First-principles data

GGA-PBEsol gives Zr4SiC (Imma) (+1.6% biaxial strain in the (001) plane, other dimensions held) a density of states within about 0.4 eV of the Fermi energy of 0.659 states/eV per atom, a strain energy Es of 5.762 meV atom⁻¹ and a direction-averaged in-plane stress σip (positive for tension) of 3.009 GPa.
GGA-PBE predicts that the cadmium magnesium zinc telluride CdMgZn2Te4 (Pmm2, #25) (+1.5% [010] uniaxial strain) has a strain energy Es of 0.979 meV atom⁻¹ and an axial stress under uniaxial loading (tensile positive) of 0.674 GPa.
GGA-PBE gives the strontium calcium iridium oxide SrCaIrO4 (I4mm, #107) a cell volume per atom of 14 Å3/atom.
r²SCAN gives Al4As2NP (Cm, #8) (remark: doubtful) a directionally averaged hole effective mass (harmonic mean) of 0.463 m_e.
GGA-PBEsol predicts that intermetallic RuNiAl2 (P4/mmm, #123) (-1% (110) biaxial strain) has a perpendicular strain ε⊥ along the (110) normal of 0.610 %.
MACE-MPA-0 (machine-learned potential) predicts that intermetallic Na2MgCd (P63/mmc, #194) has a cell volume per atom of 29 Å3/atom.
GGA-PBEsol predicts that SrCo2 (Fd-3m) (on the lattice of SrRh2) has a net magnetization of 0.9 μB per atom.
r²SCAN gives dirhodium phosphide (Fm-3m, #225) a density of states within about 0.2 eV of the Fermi energy of 0.312 states/eV per atom and an average electron speed at the Fermi level of 8.781 10⁵ m/s.
PBE0 predicts that MoSeTe (P3m1, #156) (P3m1-ordered, unlike-pair fraction 14%) (remark: doubtful: it includes the strain energy of another functional's geometry) has an energy difference ΔE with respect to the P-6m2 ordered configuration of -3.476 meV atom⁻¹.
HSEsol gives zinc germanium nitride (P3m1, #156) a theoretical minimum direct band gap of 0.506 eV. When ZnGeN2 (Pna21) is measured, the band gap is 3.3 eV (approximate value).
r2SCAN+rVV10 gives SnSeTe (P63mc) a density of states within about 0.2 eV of the Fermi energy of 0.513 states/eV per atom.
revTPSS predicts that the lutetium niobium oxide Lu3NbO7 (Cmcm, #63) (remark: doubtful) has an electron effective mass m* of 1.65 m_e.